{"formula": "amorphous InGaZnO4 (cooled at 270 K/ps)", "case": "O atom (neighbours Zn at 1.88 Å (which has 4 O), Zn at 1.99 Å (5 O), In at 2.09 Å (6 O), In at 2.21 Å (6 O); 2.34 Å from the defect) at interstitial H (charge 0; as H on metal; nearest metals Zn at 1.8 Å, Ga at 2.0 Å, Zn at 2.7 Å, In at 3.1 Å and Ga at 3.1 Å)", "xc": "HSE06 on r2SCAN geometries", "remark": "a learned potential made the glass; the structure isn't a minimum in HSE06; this form is never the stable one in HSE06", "site-projected s spin magnetisation (PAW sphere) [electrons]": 0.004, "p-projected spin density integrated over the atomic PAW sphere [electrons]": 0.089}